Simulation summary

With r2SCAN meta-GGA, we obtain for a neutral Se-site vacancy (VSe) in monoclinic Y₆Ge₃Se₂Te (space group No. 12) (36-atom cell, from the pure elements) a defect formation enthalpy ΔHf of 4.97 eV.
Calculations on a neutral Se-site vacancy (VSe) (site 2 of 5) in triclinic ordered In₀.₆₂₅Ga₀.₃₇₅Te₀.₃₇₅Se₀.₆₂₅ (space group No. 1) (32-atom cell, from the pure elements) with DFT-LDA (remark: doubtful: it includes the strain energy of another functional's geometry) yield a defect formation enthalpy ΔHf of 2.55 eV.
Calculations on a neutral Pb-site vacancy (VPb) in monoclinic K₂PbSeTe (space group No. 11) (40-atom cell, from the pure elements) with r2SCAN meta-GGA yield a defect formation enthalpy ΔHf of 2.73 eV.
Calculations on a neutral Al-site vacancy (VAl) (9-fold site) in tetragonal BaPtAl₆ (space group No. 123) (32-atom cell, from the pure elements) with SCAN (remark: doubtful: it includes the strain energy of another functional's geometry) yield a defect formation enthalpy ΔHf of 2.24 eV.
With SOGGA, we obtain for a neutral P-site vacancy (VP) in tetragonal ThP₂S₆ (space group No. 84) (36-atom cell, from the pure elements) (remark: doubtful: it includes the strain energy of another functional's geometry) a defect formation enthalpy ΔHf of 3.34 eV.
Calculations on a neutral Ga vacancy in BaMgZn2Ga2 (space group P-3m1) (24-atom cell, from the pure elements) with DFT (PBEsol) (remark: doubtful) yield a defect formation enthalpy ΔHf of 1.17 eV.
Calculations on a neutral C interstitial in Ag12Zn3Ga (space group P4/mmm) (32-atom cell, from the pure elements) with r2SCAN meta-GGA yield a defect formation enthalpy ΔHf of 3.14 eV.
With PET-OMAD-S+D3(BJ) (machine-learned potential), we obtain for a neutral Se vacancy in AsSeCl (space group C2/m) (36-atom cell, from the pure elements) a defect formation enthalpy ΔHf of 1.40 eV.
Calculations on a neutral Se-site vacancy (VSe) (site 1 of 5) in trigonal ordered In₀.₅Ga₀.₅S₀.₃₇₅Se₀.₆₂₅ (space group No. 156) (48-atom cell, from the pure elements) with rVV10 yield a defect formation enthalpy ΔHf of 1.61 eV.
With r2SCAN+rVV10, we obtain for a neutral Li interstitial in Pb3SnSe4 (space group I4/mmm) (32-atom cell, from the pure elements) a defect formation enthalpy ΔHf of -0.36 eV.
With MS-PBEl, we obtain for a neutral Ca-site vacancy (VCa) (site 1 of 2) in monoclinic Ca₃Hf₂ZrAs₆ (space group No. 12) (36-atom cell, from the pure elements) (remark: doubtful: it includes the strain energy of another functional's geometry) a defect formation enthalpy ΔHf of 3.93 eV.
Calculations on a neutral In-site vacancy (VIn) in monoclinic Ba₂InTe₄ (space group No. 11) (28-atom cell, from the pure elements) with HSE06 hybrid DFT (remark: doubtful: it includes the strain energy of another functional's geometry) yield a defect formation enthalpy ΔHf of 3.23 eV.
With r2SCAN+SOC, we obtain for a neutral Si-site vacancy (VSi) in trigonal ordered Sr₀.₅Ca₀.₅ZnSi (space group No. 164) (24-atom cell, from the pure elements) a defect formation enthalpy ΔHf of 2.22 eV.
Calculations on a neutral Ir-site vacancy (VIr) (13-fold site) in hexagonal CrIr₂ (space group No. 189) (27-atom cell, Cr-rich) with HSE06 hybrid DFT (remark: doubtful: it includes the strain energy of another functional's geometry) yield a defect formation enthalpy ΔHf of 3.05 eV.
Calculations on a neutral Cu-on-Ir antisite defect (CuIr) in tetragonal Mg₄IrCu₃ (space group No. 123) (32-atom cell, from the pure elements) with DFT (PBEsol) yield a defect formation enthalpy ΔHf of 0.48 eV.
With PET-MAD-S 1.6 (machine-learned potential), we obtain for a neutral Pt-on-Nb antisite in Nb3Mo3PtAl (space group R3) (32-atom cell, from the pure elements) a defect formation enthalpy ΔHf of 0.32 eV.
Calculations on a neutral Ta-on-Sn antisite defect (TaSn) in trigonal Ta₆CoSn₂ (space group No. 157) (27-atom cell, from the pure elements) with MACE-MPA-0 (machine-learned potential) yield a defect formation enthalpy ΔHf of 0.65 eV.
Calculations on a neutral O-site vacancy (VO) (next to 3 In and 1 Zn) in monoclinic ordered Cd₀.₅Zn₀.₅In₂O₄ (space group No. 12) (28-atom cell, from the pure elements) with DFT (PBEsol) yield a defect formation enthalpy ΔHf of 3.41 eV.
With PET-OMat-S (machine-learned potential), we obtain for a neutral Ga-on-Co antisite defect (GaCo) in tetragonal CrCo₂GaC (space group No. 123) (30-atom cell, from the pure elements) a defect formation enthalpy ΔHf of 1.73 eV.
With DFT-LDA, we obtain for a neutral Ga-on-P antisite defect (GaP) (site 2 of 5) in rhombohedral ordered GaP₀.₆₂₅As₀.₃₇₅ (space group No. 160) (48-atom cell, from the pure elements) (remark: doubtful: it includes the strain energy of another functional's geometry) a defect formation enthalpy ΔHf of 2.37 eV.
With r2SCAN meta-GGA, we obtain for a neutral S vacancy (site 1 of 3) in a sheet of Bi5SbS3Te6 (30-atom cell, from the pure elements) (remark: doubtful: the cells may differ in a second way, such as a distortion that only some of them made, so their differences needn't come from the stated change) a defect formation enthalpy ΔHf of 1.51 eV.
Calculations on a neutral Zr-site vacancy (VZr) in trigonal Zr₃Ni₄Si₂ (space group No. 157) (27-atom cell, from the pure elements) with MACE-MPA-0 (machine-learned potential) yield a defect formation enthalpy ΔHf of 3.62 eV.
Calculations on a neutral In-site vacancy (VIn) (12-fold site) in tetragonal Zr₄MoIn₃ (space group No. 123) (32-atom cell, from the pure elements) with r2SCAN+SOC yield a defect formation enthalpy ΔHf of 1.91 eV.
Calculations on a neutral Ag-on-I antisite defect (AgI) (site 2 of 2) in triclinic AgGaBr₂I₂ (space group No. 1) (30-atom cell, from the pure elements) with HSE06 hybrid DFT yield a defect formation enthalpy ΔHf of 1.87 eV.
With r2SCAN+SOC, we obtain for a neutral Ti-site vacancy (VTi) in orthorhombic TiNbW₄N₆ (space group No. 25) (48-atom cell, from the pure elements) a defect formation enthalpy ΔHf of 1.89 eV.
With r2SCAN+D3(BJ)-ATM, we obtain for a neutral P-on-As antisite (site 1 of 2) in Y8As4PSe3 (space group R-3m) (32-atom cell, from the pure elements) a defect formation enthalpy ΔHf of -0.07 eV.
Calculations on a neutral Mg-on-Zn antisite (site 2 of 3) in MgCd2Zn3S6 (space group P3m1) (48-atom cell, from the pure elements) with PET-OMat-S (machine-learned potential) yield a defect formation enthalpy ΔHf of -1.22 eV.
Calculations on a neutral La vacancy in La2Ni3P4 (space group P-4m2) (36-atom cell, from the pure elements) with HSE06 hybrid DFT (remark: doubtful: it includes the strain energy of another functional's geometry) yield a defect formation enthalpy ΔHf of 5.65 eV.
Calculations on a neutral Se-site vacancy (VSe) (site 4 of 8) in trigonal ordered Cd₀.₆₂₅Zn₀.₃₇₅Se (space group No. 156) (48-atom cell, from the pure elements) with r2SCAN+rVV10 (remark: doubtful: it includes the strain energy of another functional's geometry) yield a defect formation enthalpy ΔHf of 3.05 eV.
Calculations on a neutral Ag-on-Pd antisite in Mg4RhPd2Ag (space group R-3m) (32-atom cell, from the pure elements) with PET-MAD-S 1.6 (machine-learned potential) yield a defect formation enthalpy ΔHf of 1.04 eV.
With PET-OMat-S (machine-learned potential), we obtain for a neutral Pb-on-S antisite defect (PbS) in monoclinic Cs₂Pb₂STe₂ (space group No. 12) (28-atom cell, from the pure elements) a defect formation enthalpy ΔHf of 3.20 eV.
With r2SCAN meta-GGA, we obtain for a neutral O interstitial in FrCu3S2 (space group P-3m1) (36-atom cell, from the pure elements) a defect formation enthalpy ΔHf of -0.10 eV.